Formula; System; Method; Remark; Lattice thermal conductivity at 300 K with defect scattering from the mass difference only [W/m·K]
4H-silicon carbide; point defect Hf_C, 4H polytype, hexagonal (h) C site, charge +2, Hf relaxed off the site, like an interstitial beside a vacancy, no free-carrier scattering, 1e20 defects/cm³, averaged over directions; HSE06 (partly with r2SCAN force constants) + T-matrix and Boltzmann transport; "the same calculation in r2SCAN missed its lab check on dopants that give free carriers; from a small supercell, whose images affect the defect strongly"; 140